Task: estimate the r2SCAN+U+rVV10 result for WTiBr6 (P4_2/m).
Answer: calculated bandgap energy 1.6 eV

Q: What does r2SCAN+rVV10 give for Mg3SbAs (R-3)?
A: The calculated direct gap E_g^dir is 0.88 eV.

Task: estimate the r2SCAN+U result for Pd2MnLiO6 (C2/m).
Answer: V/N 12 Å³/atom

Task: estimate the r2SCAN+U result for Fe2Ca3Ge3O12 garnet.
Answer: net spin moment 0.0 μB/atom